Q: What does r2SCAN meta-GGA give for the (001) facet of orthorhombic IrCo6Ni5 (Immm, orthorhombic) (5.2 Å thick film)?
A: The electron work function is 4.53 eV.

Q: What does r²SCAN+SOC give for the (100) surface of YPd2Si2 (I4/mmm) (6.1 Å film)?
A: The electron work function is 4.26 eV.

Q: What does BLYP give for the (10-10) facet of trigonal MoPd2Au2 (P-3m1, trigonal) (4.8 Å thick film)?
A: The electron work function is 4.57 eV.

Q: What does mBEEF give for a 2D sheet of trigonal NbSn2S6 (P-31m, trigonal) (1L nanosheet) (remark: doubtful: the cells may differ in a second way, such as a distortion that only some of them made, so their differences needn't come from the stated change)?
A: The electron work function is 6.30 eV.

Task: estimate the HSE06 hybrid DFT result for the (11-20) facet of trigonal Ni2Au3CuSn6 (P-31m, trigonal) (10.7 Å thick film).
Answer: electron work function 4.44 eV

Q: What does vdW-DF give for the (0001) facet of rhombohedral Ti2Pd2Sn (R-3m, rhombohedral) (14.2 Å thick film) (remark: doubtful)?
A: The electron work function is 3.34 eV.

Q: What does HSE06 hybrid DFT give for the (11-20) facet of trigonal Hf2S (P-3m1, trigonal) (8.5 Å thick film)?
A: The electron work function is 3.19 eV.

Q: What does DFT (PBEsol) give for the (010) facet of orthorhombic Fe2Rh2Pt5 (Fmmm, orthorhombic) (11.4 Å thick film)?
A: The electron work function is 5.29 eV.

Task: estimate the rVV10 result for a sheet of Na2TcI6 (R-3) (1 layer).
Answer: electron work function 5.81 eV

Task: estimate the r2SCAN meta-GGA result for the (100) facet of tetragonal Y4SiGeS2 (I-4m2, tetragonal) (8.5 Å thick film).
Answer: electron work function 3.57 eV

Task: estimate the AM05 result for the (100) facet of tetragonal La2Zn2In (P4/mbm, tetragonal) (7.2 Å thick film).
Answer: electron work function 1.95 eV

Task: estimate the DFT (PBEsol) result for the (111) facet of cubic Mg3Ga (Pm-3m, cubic) (7.5 Å thick film).
Answer: electron work function 3.92 eV

Task: estimate the r2SCAN meta-GGA result for the (010) facet of orthorhombic BaRu2Ge2 (Fddd, orthorhombic) (10.5 Å thick film).
Answer: electron work function 3.84 eV

Q: What does DFT (PBEsol) give for a (100)-oriented slab of Fe5Rh (around 13 Å in thickness)?
A: The electron work function is 4.03 eV.

Q: What does r²SCAN+SOC give for the (001) facet of orthorhombic Nb3WMo8 (Immm, orthorhombic) (9.5 Å thick film)?
A: The electron work function is 4.07 eV.

Task: estimate the MVS result for the (100) surface of YTi2Ir2 (I4/mmm) (4.2 Å film).
Answer: electron work function 3.80 eV